- clean germanium (100) with p(2×2) buckled dimers versus amorphous SiO2 with OH groups at a density of 4.1 nm⁻², initial uptake of SiH4 with no inhibitor, gas-phase precursor at a pressure of 10 Pa: transition-state theory on rev-vdW-DF2//r2SCAN+rVV10 (no better than guessing on published processes) (remark: this method missed its lab check on sticking probabilities; first steps on ideal surfaces, not a film's selectivity; one patch of a glass that a learned potential made; the limits are for a further step that takes 1 s or no time; the slab has a lower form; this approach missed its lab check on selectivity) lower limit of the log10 uptake rate ratio (bare Ge/SiO2) at 400 °C 5.2, lower limit of the log10 uptake rate ratio (bare Ge/SiO2) at 500 °C 3.1, lower limit of the log10 uptake rate ratio (bare Ge/SiO2) at 600 °C 1.4, log₁₀ of the bare Ge to SiO2 uptake-rate ratio at 400 °C (upper limit) 6.4, log₁₀ of the bare Ge to SiO2 uptake-rate ratio at 500 °C (upper limit) 5.7, log₁₀ of the bare Ge to SiO2 uptake-rate ratio at 600 °C (upper limit) 5.2